Simulation summary

CoFePaO6 (P42nm) was studied in r2SCAN+U shifted to the HSE06 gap, where its theoretical onset energy in excess of the band gap Eg equals 0.11 eV, its threshold energy for direct absorption of 10 per micrometer equals 1.96 eV, its optical absorption coefficient for vertical transitions at a wavelength of 589 nm equals 11 per μm and its theoretical maximum power conversion efficiency of a 0.5 μm thick solar cell from direct absorption equals 24.9 %.

Within r2SCAN+rVV10 shifted to the HSE06 gap, C34H18O2 (C2) is found to have a theoretical onset energy in excess of the band gap Eg of 0.15 eV, a threshold energy for direct absorption of 10 per micrometer of 2.68 eV, an optical absorption coefficient for vertical transitions at a wavelength of 589 nm of 0.00 per μm and a theoretical maximum power conversion efficiency of a 0.5 μm thick solar cell from direct absorption of 7.1 %.

Cs₂Rb₃AuP₂ (#194) was studied in r2SCAN+rVV10 shifted to the HSE06 gap, where its theoretical onset energy in excess of the band gap Eg equals 0.61 eV, its threshold energy for direct absorption of 10 per micrometer equals 1.71 eV, its optical absorption coefficient for vertical transitions at a wavelength of 589 nm equals 21 per μm and its theoretical maximum power conversion efficiency of a 0.5 μm thick solar cell from direct absorption equals 17.1 %.

Zr₂CoRhAs₂ (#6) was studied in r2SCAN shifted to the HSE06 gap, where its theoretical onset energy in excess of the band gap Eg equals 0.60 eV, its threshold energy for direct absorption of 10 per micrometer equals 2.32 eV, its optical absorption coefficient for vertical transitions at a wavelength of 589 nm equals 3.7 per μm and its theoretical maximum power conversion efficiency of a 0.5 μm thick solar cell from direct absorption equals 15.4 %.

Within r2SCAN+U shifted to the HSE06 gap, PbMn₂O₆ (#162) is found to have a theoretical onset energy in excess of the band gap Eg of 0.19 eV, a threshold energy for direct absorption of 10 per micrometer of 2.79 eV, an optical absorption coefficient for vertical transitions at a wavelength of 589 nm of 0.00 per μm and a theoretical maximum power conversion efficiency of a 0.5 μm thick solar cell from direct absorption of 12.8 %.

Within r2SCAN shifted to the HSE06 gap, orthorhombic FeSe₂ is found to have a theoretical onset energy in excess of the band gap Eg of 0.61 eV, a threshold energy for direct absorption of 10 per micrometer of 2.24 eV, an optical absorption coefficient for vertical transitions at a wavelength of 589 nm of 0.00 per μm and a theoretical maximum power conversion efficiency of a 0.5 μm thick solar cell from direct absorption of 12.4 %.

Within r2SCAN+rVV10 shifted to the HSE06 gap, CaSn₂Te₃ (#164) is found to have a theoretical onset energy in excess of the band gap Eg of 0.22 eV, a threshold energy for direct absorption of 10 per micrometer of 1.68 eV, an optical absorption coefficient for vertical transitions at a wavelength of 589 nm of 32 per μm and a theoretical maximum power conversion efficiency of a 0.5 μm thick solar cell from direct absorption of 25.1 %.

AuSe₆Br₂ (#2) was studied in r2SCAN+rVV10 shifted to the HSE06 gap, where its theoretical onset energy in excess of the band gap Eg equals 0.17 eV, its threshold energy for direct absorption of 10 per micrometer equals 1.04 eV, its optical absorption coefficient for vertical transitions at a wavelength of 589 nm equals 13 per μm and its theoretical maximum power conversion efficiency of a 0.5 μm thick solar cell from direct absorption equals 20.5 %.

Within r2SCAN+U shifted to the HSE06 gap, CuFeAsO₆ (#15) is found to have a theoretical onset energy in excess of the band gap Eg of 0.01 eV, a threshold energy for direct absorption of 10 per micrometer of 2.30 eV, an optical absorption coefficient for vertical transitions at a wavelength of 589 nm of 0.00 per μm and a theoretical maximum power conversion efficiency of a 0.5 μm thick solar cell from direct absorption of 18.9 %.

Ba₆P₃Br₂Cl (#164) was studied in r2SCAN+rVV10 shifted to the HSE06 gap, where its theoretical onset energy in excess of the band gap Eg equals 0.01 eV, its threshold energy for direct absorption of 10 per micrometer equals 2.54 eV, its optical absorption coefficient for vertical transitions at a wavelength of 589 nm equals 6.0 per μm and its theoretical maximum power conversion efficiency of a 0.5 μm thick solar cell from direct absorption equals 25.0 %.

Fr2P3 (Fmmm) was studied in r2SCAN+rVV10 shifted to the HSE06 gap, where its theoretical onset energy in excess of the band gap Eg equals 0.47 eV, its threshold energy for direct absorption of 10 per micrometer equals 2.02 eV, its optical absorption coefficient for vertical transitions at a wavelength of 589 nm equals 19 per μm and its theoretical maximum power conversion efficiency of a 0.5 μm thick solar cell from direct absorption equals 20.7 %.

Within r2SCAN shifted to the HSE06 gap, Cu₂Ga₂TeS₃ (#5) is found to have a theoretical onset energy in excess of the band gap Eg of 0.10 eV, a threshold energy for direct absorption of 10 per micrometer of 2.84 eV, an optical absorption coefficient for vertical transitions at a wavelength of 589 nm of 3.2 per μm and a theoretical maximum power conversion efficiency of a 0.5 μm thick solar cell from direct absorption of 24.4 %.

FrAgO (I4/mmm) was studied in r2SCAN+rVV10 shifted to the HSE06 gap, where its theoretical onset energy in excess of the band gap Eg equals 0.59 eV, its threshold energy for direct absorption of 10 per micrometer equals 3.87 eV, its optical absorption coefficient for vertical transitions at a wavelength of 589 nm equals 0.00 per μm and its theoretical maximum power conversion efficiency of a 0.5 μm thick solar cell from direct absorption equals 2.9 %.

Within r2SCAN shifted to the HSE06 gap, Ti₂Ni₂GaSb (#122) is found to have a theoretical onset energy in excess of the band gap Eg of 0.33 eV, a threshold energy for direct absorption of 10 per micrometer of 1.45 eV, an optical absorption coefficient for vertical transitions at a wavelength of 589 nm of 64 per μm and a theoretical maximum power conversion efficiency of a 0.5 μm thick solar cell from direct absorption of 18.1 %.

Within r2SCAN+rVV10 shifted to the HSE06 gap, HfTe₄Cl₆ (#2) is found to have a theoretical onset energy in excess of the band gap Eg of 0.01 eV, a threshold energy for direct absorption of 10 per micrometer of 1.59 eV, an optical absorption coefficient for vertical transitions at a wavelength of 589 nm of 20 per μm and a theoretical maximum power conversion efficiency of a 0.5 μm thick solar cell from direct absorption of 32.5 %.

Within r2SCAN+rVV10 shifted to the HSE06 gap, FrK₂TaPo₄ (#121) is found to have a theoretical onset energy in excess of the band gap Eg of 0.05 eV, a threshold energy for direct absorption of 10 per micrometer of 2.18 eV, an optical absorption coefficient for vertical transitions at a wavelength of 589 nm of 8.6 per μm and a theoretical maximum power conversion efficiency of a 0.5 μm thick solar cell from direct absorption of 28.4 %.

Within r2SCAN+rVV10 shifted to the HSE06 gap, RhAsS₄ (#12) is found to have a theoretical onset energy in excess of the band gap Eg of 0.25 eV, a threshold energy for direct absorption of 10 per micrometer of 1.92 eV, an optical absorption coefficient for vertical transitions at a wavelength of 589 nm of 20 per μm and a theoretical maximum power conversion efficiency of a 0.5 μm thick solar cell from direct absorption of 23.5 %.

Within r2SCAN shifted to the HSE06 gap, Cd₃GeO₅ (#129) is found to have a theoretical onset energy in excess of the band gap Eg of 0.76 eV, a threshold energy for direct absorption of 10 per micrometer of 3.34 eV, an optical absorption coefficient for vertical transitions at a wavelength of 589 nm of 0.034 per μm and a theoretical maximum power conversion efficiency of a 0.5 μm thick solar cell from direct absorption of 7.2 %.

Within r2SCAN shifted to the HSE06 gap, Ag3AsS3 (C2/c) is found to have a theoretical onset energy in excess of the band gap Eg of 0.06 eV, a threshold energy for direct absorption of 10 per micrometer of 3.01 eV, an optical absorption coefficient for vertical transitions at a wavelength of 589 nm of 0.00 per μm and a theoretical maximum power conversion efficiency of a 0.5 μm thick solar cell from direct absorption of 8.6 %.

Within r2SCAN shifted to the HSE06 gap + spin-orbit coupling, Li₂US₄ (#74) is found to have a theoretical onset energy in excess of the band gap Eg of 0.18 eV, a threshold energy for direct absorption of 10 per micrometer of 1.70 eV, an optical absorption coefficient for vertical transitions at a wavelength of 589 nm of 13 per μm and a theoretical maximum power conversion efficiency of a 0.5 μm thick solar cell from direct absorption of 27.8 %.

Within r2SCAN shifted to the HSE06 gap, Na2ZnSbH (P21/m) is found to have a theoretical onset energy in excess of the band gap Eg of 0.29 eV, a threshold energy for direct absorption of 10 per micrometer of 2.33 eV, an optical absorption coefficient for vertical transitions at a wavelength of 589 nm of 0.00 per μm and a theoretical maximum power conversion efficiency of a 0.5 μm thick solar cell from direct absorption of 14.1 %.

Ca₂TiWO₆ (#2) was studied in r2SCAN+U shifted to the HSE06 gap, where its theoretical onset energy in excess of the band gap Eg equals 1.09 eV, its threshold energy for direct absorption of 10 per micrometer equals 1.66 eV, its optical absorption coefficient for vertical transitions at a wavelength of 589 nm equals 27 per μm and its theoretical maximum power conversion efficiency of a 0.5 μm thick solar cell from direct absorption equals 1.8 %.

Rb₄PtO₂ (#166) was studied in r2SCAN+rVV10 shifted to the HSE06 gap, where its theoretical onset energy in excess of the band gap Eg equals 0.18 eV, its threshold energy for direct absorption of 10 per micrometer equals 2.74 eV, its optical absorption coefficient for vertical transitions at a wavelength of 589 nm equals 0.00 per μm and its theoretical maximum power conversion efficiency of a 0.5 μm thick solar cell from direct absorption equals 13.7 %.

Within r2SCAN+U shifted to the HSE06 gap, Ba2YWO6 (R-3m) is found to have a theoretical onset energy in excess of the band gap Eg of 0.49 eV, a threshold energy for direct absorption of 10 per micrometer of 1.36 eV, an optical absorption coefficient for vertical transitions at a wavelength of 589 nm of 1.1 per μm and a theoretical maximum power conversion efficiency of a 0.5 μm thick solar cell from direct absorption of 14.0 %.

Cs₃LiPu₂Se₆ (#12) was studied in r2SCAN+rVV10 shifted to the HSE06 gap, where its theoretical onset energy in excess of the band gap Eg equals 0.18 eV, its threshold energy for direct absorption of 10 per micrometer equals 1.43 eV, its optical absorption coefficient for vertical transitions at a wavelength of 589 nm equals 22 per μm and its theoretical maximum power conversion efficiency of a 0.5 μm thick solar cell from direct absorption equals 28.5 %.

CeTeCl (#129) was studied in r2SCAN+rVV10 shifted to the HSE06 gap, where its theoretical onset energy in excess of the band gap Eg equals 0.19 eV, its threshold energy for direct absorption of 10 per micrometer equals 2.39 eV, its optical absorption coefficient for vertical transitions at a wavelength of 589 nm equals 7.3 per μm and its theoretical maximum power conversion efficiency of a 0.5 μm thick solar cell from direct absorption equals 27.5 %.

Within r2SCAN shifted to the HSE06 gap, GdYS₂F₂ (#99) is found to have a theoretical onset energy in excess of the band gap Eg of 0.43 eV, a threshold energy for direct absorption of 10 per micrometer of 3.89 eV, an optical absorption coefficient for vertical transitions at a wavelength of 589 nm of 0.00 per μm and a theoretical maximum power conversion efficiency of a 0.5 μm thick solar cell from direct absorption of 9.0 %.

Within r2SCAN+rVV10 shifted to the HSE06 gap, PdPt3S8 (R-3m) is found to have a theoretical onset energy in excess of the band gap Eg of 0.29 eV, a threshold energy for direct absorption of 10 per micrometer of 1.82 eV, an optical absorption coefficient for vertical transitions at a wavelength of 589 nm of 14 per μm and a theoretical maximum power conversion efficiency of a 0.5 μm thick solar cell from direct absorption of 22.6 %.

SrLaCoMnO6 (Cm) was studied in r2SCAN+U shifted to the HSE06 gap, where its theoretical onset energy in excess of the band gap Eg equals 0.22 eV, its threshold energy for direct absorption of 10 per micrometer equals 2.85 eV, its optical absorption coefficient for vertical transitions at a wavelength of 589 nm equals 0.00 per μm and its theoretical maximum power conversion efficiency of a 0.5 μm thick solar cell from direct absorption equals 10.1 %.

Within r2SCAN shifted to the HSE06 gap, Na6GaAs3 (P-1) is found to have a theoretical onset energy in excess of the band gap Eg of 0.05 eV, a threshold energy for direct absorption of 10 per micrometer of 2.32 eV, an optical absorption coefficient for vertical transitions at a wavelength of 589 nm of 6.4 per μm and a theoretical maximum power conversion efficiency of a 0.5 μm thick solar cell from direct absorption of 31.2 %.

Within r2SCAN+rVV10 shifted to the HSE06 gap, RbK₃Au₂As₂ (#6) is found to have a theoretical onset energy in excess of the band gap Eg of 0.52 eV, a threshold energy for direct absorption of 10 per micrometer of 2.35 eV, an optical absorption coefficient for vertical transitions at a wavelength of 589 nm of 1.7 per μm and a theoretical maximum power conversion efficiency of a 0.5 μm thick solar cell from direct absorption of 20.1 %.

Within r2SCAN shifted to the HSE06 gap + spin-orbit coupling, SrBiAlS₄ (#11) is found to have a theoretical onset energy in excess of the band gap Eg of 0.08 eV, a threshold energy for direct absorption of 10 per micrometer of 2.46 eV, an optical absorption coefficient for vertical transitions at a wavelength of 589 nm of 0.00 per μm and a theoretical maximum power conversion efficiency of a 0.5 μm thick solar cell from direct absorption of 15.9 %.